{"compound": "TaNi3Pd2", "space_group": "Cmmm", "method": "DFT (r2SCAN)", "colour CIELAB (L*)": 82, "colour CIELAB (a*)": 1, "colour CIELAB (b*)": -1, "colour CIELAB (C*)": 1}
{"compound": "K3CaV2O8", "space_group": "C2/m", "method": "DFT (r2SCAN)", "electron density of states mass [m_e]": 9.8, "effective density of conduction states at 300 K [per cm³]": 7.7e+20, "distance to the next conduction band of its spin [eV]": 2.66, "hole mass [m_e]": 5.2, "hole density of states mass [m_e]": 7.9, "effective density of valence states at 300 K [per cm³]": 5.5e+20}
{"compound": "FeRh7", "space_group": "Fm-3m", "method": "r²SCAN+SOC", "magnetic anisotropy constant [MJ/m³]": -0.59, "magnetic anisotropy energy [meV per magnetic atom]": -0.40}
{"compound": "TmPd2Sn", "space_group": "Fm-3m", "method": "DFT (r2SCAN)", "unscreened plasma energy of free electrons [eV]": 4.75, "lowest plasmon [eV]": 13.11, "plasmonic quality −ε1/ε2 at 633 nm": 0.48, "sunlight absorbed by an opaque piece [%]": 43, "daylight through a 10 nm film [%]": 36, "mean interband ε2 from 800 to 2500 nm": 26}
{"compound": "Cs2PbUS4", "space_group": "P2/m", "method": "r²SCAN+rVV10", "electron effective mass [m_e]": 5.10}
{"compound": "Mn2Ir9Zn", "space_group": "P4/mmm", "method": "DFT (r2SCAN)", "mean Bader basin volume (Mn) [Å³]": 8.9, "mean Bader basin volume (Ir) [Å³]": 15.6, "mean Bader basin volume (Zn) [Å³]": 9.3}
{"compound": "Tl3PmAc2S6", "space_group": "C2/m", "method": "r²SCAN+rVV10", "remark": "4f levels left out", "calculated least direct gap [eV]": 2.46, "calculated band gap with spin-orbit coupling [eV]": 2.18, "calculated least direct gap with spin-orbit coupling [eV]": 2.34}
{"compound": "Cr2CoIr8", "space_group": "C2/m", "method": "DFT (r2SCAN)", "mean Bader basin volume (Cr) [Å³]": 9.0, "mean Bader basin volume (Co) [Å³]": 9.5, "mean Bader basin volume (Ir) [Å³]": 15.4}
{"compound": "MgRuZn", "space_group": "Imma", "method": "DFT (r2SCAN)", "elastic constant (C44) [GPa]": 68.1, "elastic constant (C55) [GPa]": 78.1, "elastic constant (C66) [GPa]": 43.0}
{"compound": "KEu(NH2)4", "space_group": "C2/c", "method": "DFT (r2SCAN)", "nearest neighbours (N–H) [Å]": 1.02, "nearest neighbours (Eu–N) [Å]": 2.42, "nearest neighbours (K–N) [Å]": 2.85}
{"compound": "hexagonal Ni3Sn", "method": "DFT (r2SCAN)", "bulk modulus [GPa]": 187}
{"compound": "PtIrTe6", "space_group": "R-3", "method": "r²SCAN+rVV10", "elastic constant (C11) [GPa]": 143, "elastic constant (C12) [GPa]": 44.7, "elastic constant (C13) [GPa]": 58.7, "elastic constant (C33) [GPa]": 111, "elastic constant (C44) [GPa]": 31.4, "elastic constant (C14) [GPa]": 7.4}